DFT results

BiSnCu2 (P-6m2, #187)
functional: MACE-MPA-0 (machine-learned potential)
shear modulus (Hill average): 20.95 GPa
Young's modulus (Hill average): 56.72 GPa
elastic constant C11: 89.53 GPa
elastic constant C12: 62.66 GPa
elastic constant C13: 44.66 GPa
elastic constant C33: 99.27 GPa

CsCl-type KI
functional: MS2
remark: doubtful: the smearing may have much effect on the result
shear modulus (Hill average): 6.47 GPa
Young's modulus (Hill average): 16.89 GPa
elastic constant C11: 31.50 GPa
elastic constant C12: 5.88 GPa
Poisson's ratio (Hill average): 0.305
experiment: KI (Fm-3m): shear modulus 6.21 GPa, Poisson's ratio 0.29 (polycrystal, 298 K); KI (NaCl structure, Fm-3m): Young's modulus 15.34 GPa (polycrystal, 298 K, Voigt-Reuss-Hill average of single-crystal constants, from single-crystal elastic constants)

Ge3Si3N8 (C2, #5)
functional: PET-OMat-S (machine-learned potential)
shear modulus (Hill average): 127.1 GPa
Young's modulus (Hill average): 318.7 GPa

ZrPtSi2 (Pmc21)
functional: PET-OMAD-S (machine-learned potential)
shear modulus (Hill average): 59.42 GPa
Young's modulus (Hill average): 156.9 GPa
Poisson's ratio (Hill average): 0.320
longitudinal speed of sound in a polycrystal: 5.067 km/s
transverse speed of sound in a polycrystal: 2.604 km/s
elastic Debye temperature: 343.0 K

GaIn3Cu4O8 (P-3m1, #164)
functional: MACE-MPA-0 (machine-learned potential)
shear modulus (Hill average): 35.36 GPa
Young's modulus (Hill average): 96.43 GPa
elastic constant C11: 156.5 GPa
elastic constant C12: 75.86 GPa
elastic constant C13: 83.51 GPa
elastic constant C33: 310.3 GPa

hexagonal CdS
functional: r2SCAN
shear modulus (Hill average): 17.00 GPa
Young's modulus (Hill average): 46.63 GPa
elastic constant C11: 84.50 GPa
elastic constant C12: 51.91 GPa
elastic constant C13: 44.57 GPa
experiment: shear modulus 15 GPa, Young's modulus 42 GPa (hexagonal, polycrystal, 293 K), C11 85.8 GPa, C12 50.4 GPa (greenockite, single crystal, 298 K, constant electric field), C13 45.67 GPa (B4 (α-ZnS type), 300 K)

SiGe (P6_3mc, #186), input structure in space group P63mc
functional: Tersoff (force field)
shear modulus (Hill average): 56.22 GPa
Young's modulus (Hill average): 138.6 GPa
elastic constant C11: 165.4 GPa
elastic constant C12: 53.77 GPa
elastic constant C13: 40.47 GPa
elastic constant C33: 176.2 GPa

ZnPdPt3Co3 (P4mm, #99)
functional: MACE-MPA-0 (machine-learned potential)
shear modulus (Hill average): 91.18 GPa
Young's modulus (Hill average): 239.3 GPa
elastic constant C11: 362.7 GPa
elastic constant C12: 103.3 GPa
elastic constant C13: 176.3 GPa
elastic constant C33: 277.1 GPa

RhCoAl2 (P4/mmm)
functional: MACE-MPA-0 (machine-learned potential)
shear modulus (Hill average): 108.0 GPa
Young's modulus (Hill average): 273.8 GPa
elastic constant C11: 322.9 GPa
elastic constant C12: 131.7 GPa
elastic constant C13: 137.5 GPa
elastic constant C33: 305.8 GPa

Sn3N4 (I-43d)
functional: MACE-MPA-0 (machine-learned potential)
shear modulus (Hill average): 39.64 GPa
Young's modulus (Hill average): 106.3 GPa
energy relative to the P63/m structure: 23.89 meV/atom
Poisson's ratio (Hill average): 0.341
Vickers hardness (empirical estimate): 5.986 GPa
longitudinal speed of sound in a polycrystal: 5.101 km/s
experiment: Sn3N4 (γ, spinel, Fd-3m): shear modulus 64 GPa (nanoindentation), Vickers hardness 11 GPa

CdZnTe2 (P3m1)
functional: PBEsol
shear modulus (Hill average): 17.53 GPa
Young's modulus (Hill average): 46.49 GPa
elastic constant C11: 67.37 GPa
elastic constant C12: 33.87 GPa
elastic constant C13: 28.29 GPa

InZn8Y2Sc (Pmm2, #25)
functional: PET-MAD-S 1.6 (machine-learned potential)
shear modulus (Hill average): 38.88 GPa
Young's modulus (Hill average): 98.95 GPa
Poisson's ratio (Hill average): 0.273
longitudinal speed of sound in a polycrystal: 4.398 km/s
transverse speed of sound in a polycrystal: 2.459 km/s
elastic Debye temperature: 308.0 K